DFT results

formula, symmetry, system, functional, remark, ⁴³Ca quadrupolar coupling constant CQ [MHz], spin density integrated over the atom's Voronoi cell [electrons]
monoclinic HfO2, P21/c, "Ca–vacancy defect pair (Ca_Hf–Va_O), charge +1, spin 1/2, on the O site with 3 Hf at a mean 2.08 Å, about C1 symmetry, nucleus: Ca with 6 O at 2.20 to 2.32 Å, part of the defect, 2.26 Å from the atom with the most spin", PBEsol on HSE06 geometries, this charge is never the stable one, -6.27, -0.001
beta-Ga2O3, C2/m, "Ga-site Ca (Ca_Ga), charge +1, spin 1, on the Ga site with 6 O at a mean 2.00 Å, about C1 symmetry, nucleus: Ca with 6 O at 2.16 to 2.31 Å, part of the defect, 2.31 Å from the atom with the most spin", r2SCAN on HSE06 geometries, -, -3.18, -0.004